Calculated properties

compound	space group	theory	result
rhombohedral Na₃VO₃S	R3c, No. 161	r²SCAN	elastic constant (C11) 59.5 GPa; elastic constant (C12) 29.1 GPa; elastic constant (C13) 28.6 GPa; elastic constant (C33) 64.8 GPa; elastic constant (C44) 24.4 GPa; elastic constant (C14) 5.8 GPa
monoclinic AgSO₃F (silver fluorosulfonate)	P2₁, No. 4	r²SCAN	elastic constant (C44) 5.2 GPa; elastic constant (C55) 5.8 GPa; elastic constant (C66) 11.7 GPa; elastic constant (C15) -1.1 GPa; elastic constant (C25) -2.3 GPa; elastic constant (C35) -1.1 GPa
monoclinic Ag₂In₂SiSe₆	Cc, No. 9	r²SCAN+rVV10 and r²SCAN	elastic constant (C11) 63.7 GPa; elastic constant (C12) 28.7 GPa; elastic constant (C13) 20.2 GPa; elastic constant (C22) 51.9 GPa; elastic constant (C23) 26.4 GPa; elastic constant (C33) 62.9 GPa
monoclinic Au₂SeS	Cm, No. 8	r²SCAN+rVV10 and r²SCAN	elastic constant (C46) 4.1 GPa
AgAsO2	C2	r²SCAN	elastic constant (C11) 80.4 GPa; elastic constant (C12) 36.9 GPa; elastic constant (C13) 41.2 GPa; elastic constant (C22) 72.5 GPa; elastic constant (C23) 30.5 GPa; elastic constant (C33) 74.8 GPa
orthorhombic SiSe (silicon monoselenide)	Cmc2₁, No. 36	r²SCAN+rVV10 and r²SCAN	elastic constant (C44) 9.7 GPa; elastic constant (C55) 13.1 GPa; elastic constant (C66) 20.2 GPa
monoclinic Sr₆Sc₂Al₄O₁₅	C2, No. 5	r²SCAN	elastic constant (C46) 1.9 GPa
rhombohedral MgS (magnesium monosulfide)	R3m, No. 160	r²SCAN	elastic constant (C11) 91.2 GPa; elastic constant (C12) 49.8 GPa; elastic constant (C13) 39.9 GPa; elastic constant (C33) 98.4 GPa; elastic constant (C44) 18.7 GPa; elastic constant (C14) -3.4 GPa
tetragonal ZnIn₂Te₄ (zinc indium telluride)	I4̄, No. 82	r²SCAN+rVV10 and r²SCAN	elastic constant (C11) 46.2 GPa; elastic constant (C12) 25.7 GPa; elastic constant (C13) 24.0 GPa; elastic constant (C33) 45.5 GPa; elastic constant (C44) 23.6 GPa; elastic constant (C66) 26.2 GPa
monoclinic GeO₂ (germanium(IV) oxide)	C2, No. 5	r²SCAN	elastic constant (C46) 5.1 GPa
orthorhombic Sr₅(BO₃)₃Br	C222₁, No. 20	r²SCAN	elastic constant (C44) 27.9 GPa; elastic constant (C55) 9.1 GPa; elastic constant (C66) 29.6 GPa
monoclinic BeSnAsP	Cc, No. 9	r²SCAN	elastic constant (C11) 150 GPa; elastic constant (C12) 22.3 GPa; elastic constant (C13) 48.1 GPa; elastic constant (C22) 151 GPa; elastic constant (C23) 48.0 GPa; elastic constant (C33) 122 GPa
tetragonal YBiV₂O₈	I4̄m2, No. 119	r²SCAN	elastic constant (C11) 230 GPa; elastic constant (C12) 45.2 GPa; elastic constant (C13) 90.0 GPa; elastic constant (C33) 305 GPa; elastic constant (C44) 42.4 GPa; elastic constant (C66) 13.1 GPa
CaLaCrTiO6	Pc	r²SCAN+U and HSE06	elastic constant (C46) 2.2 GPa
Na4UO2(CO3)3	Cc	r²SCAN	elastic constant (C44) 11.1 GPa; elastic constant (C55) 13.6 GPa; elastic constant (C66) 32.8 GPa; elastic constant (C15) -3.6 GPa; elastic constant (C25) -4.0 GPa; elastic constant (C35) -6.1 GPa
Cu2MgSiTe3S	Cm	r²SCAN+rVV10 and r²SCAN	elastic constant (C46) -1.6 GPa